First-principles data

Crystal, Space group, System, Functional, Remark, Result
Ca₂HgBr₆, C2/m, -, TASK, doubtful, directionally averaged hole effective mass (harmonic mean) 1.330 m₀
Sc₇Ge₂Te₂ (010), Imm2, 13.7 Å film, GGA-PBEsol, -, work function φ 3.8 eV
CdCN2, R-3m, "Ge substituting for C, 1 in 16", r²SCAN, -, lattice constant a 3.554 Å; cell parameter along the c axis 14.72 Å; mean distance between the dopant and its 2 nearest neighbours 1.673 Å; ΔV/V (per-atom volumes) 1.539 %
diamond-cubic Ge, -, "Mo(Ge) defect, 1 in 54", r2SCAN+D3(BJ)-ATM, -, net spin magnetisation per cell 2 μ_B; maximum atom-resolved spin moment 1.510 μ_B
Sr3Al2Sn2, Immm, -, r2SCAN+SOC, doubtful: it includes the strain energy of another functional's geometry, formation energy -0.6 eV atom⁻¹
Mg₃Y₃Cu₂Ga, P6̄2m, -, r2SCAN+D3(BJ)-ATM, doubtful, DOS within ~0.2 eV of E_F 0.613 states/eV per atom
Pt₃Ni₂Al, Cmmm, -, HSE, -, calculated band-gap energy 0.0 eV
In2Ga3N5, Cm, "neutral N interstitial, 30-atom cell, from the pure elements", r²SCAN, -, formation energy E_f 3.6 eV